Calculated properties

We ran r2SCAN ΔSCF on r2SCAN+rVV10 geometries on a surface Cu atom (bonded to 9 Cu, and to Al of the adsorbate; level with the adsorbate-free surface's top heavy atom; one of 2 alike) beside intact adsorbed AlMe2F on bare Cu(111) (coverage 1.14 per nm²) (remark: its lab check passed, but had no case like this) and found that its Cu 2p3/2 binding energy (referenced to the Fermi level, calibrated to one measured line) is 932.72 eV, its ΔBE(Cu 2p3/2) vs. the substrate peak is -0.08 eV, its Cu 2p3/2 BE shift from the substrate line (initial-state part only) is -0.12 eV and its Cu 2p3/2 XPS shift due to final-state effects, measured from the substrate's own peak is 0.04 eV.